{"compound": "reaction Ru(C2H5)Cp(CO)2* → Ru(C2H5)(CO)2* + (Cp)* on Ru(10-15) precovered with 8.9 NH per nm²", "system": "1.69 nm² cell", "method": "r2SCAN+rVV10//rev-vdW-DF2", "remark": "the same calculation in rev-vdW-DF2 missed its lab check on clean surfaces' barriers; the barrier may be too high, as the path starts above the reactants' lowest state; only an estimate, as no saddle converged; it binds differently on the clean surface; the clean surface's value is doubtful", "transition-state destabilisation relative to the clean surface, both energies referenced to the gas (positive = less stable) [eV]": 4.13}
{"compound": "reaction Rh(CH2CHCHCH2)(Cp)* → Rh(cyclo[CCHCHCHCH])(CH2CHCHCH2)* + H* on Rh(211) precovered with 11.2 H per nm²", "system": "1.78 nm² cell", "method": "rev-vdW-DF2", "remark": "this method missed its lab check on clean surfaces' barriers; it binds differently on the clean surface", "transition-state destabilisation relative to the clean surface, both energies referenced to the gas (positive = less stable) [eV]": 1.01}